According to PBEsol on HSE06 geometries, the point defect Hf_Ga in GaP (charge 0, spin 1/2, about D2 symmetry, nucleus: P with 4 Ga at 2.35 to 2.36 Å, 5.99 Å from the atom with the most spin, mean of 4 alike) (remark: the isotropic part lacks core polarization; in a test radical the isotropic part was over 25% off the all-electron value) has an isotropic ³¹P hyperfine coupling a of 14.3 MHz and an axial ³¹P hyperfine coupling b (A∥ = a + 2b) of 1.71 MHz.

At the PBEsol on HSE06 geometries level, the Ge_Si-P_Si associate in β-Si3N4 (space group P63/m) (charge 0, spin 1/2, about C1 symmetry, nucleus: P with 4 N at 1.57 to 1.67 Å, part of the defect, 3.07 Å from the atom with the most spin) (remark: this charge is never the stable one; the isotropic part lacks core polarization; in a test radical the isotropic part was over 25% off the all-electron value) shows an isotropic ³¹P hyperfine coupling a of 162 MHz and an axial ³¹P hyperfine coupling b (A∥ = a + 2b) of 18.4 MHz.

At the PBEsol on HSE06 geometries level, Ga on P's site in zinc-blende InP (space group F-43m) (charge +3, spin 1/2, about Cs symmetry, nucleus: P with 4 In at 2.56 to 2.59 Å, 3.21 Å from the atom with the most spin, mean of 2 alike) (remark: this charge is never the stable one; the isotropic part lacks core polarization; in a test radical the isotropic part was over 25% off the all-electron value) shows an isotropic ³¹P hyperfine coupling a of 113 MHz and an axial ³¹P hyperfine coupling b (A∥ = a + 2b) of 25.4 MHz.

At the HSE06 level, Be on Si's site next to P on C's site in 4H-SiC (space group P63mc) (4H polytype, charge 0, spin 1/2, on the hexagonal site of Si and the quasi-cubic site of C, about C1 symmetry, nucleus: P with 1 Be at 2.12 Å and 3 Si at 2.16 to 2.17 Å, part of the defect and with the most spin) (remark: the isotropic part lacks core polarization) shows an isotropic ³¹P hyperfine coupling a of 440 MHz and an axial ³¹P hyperfine coupling b (A∥ = a + 2b) of 113 MHz.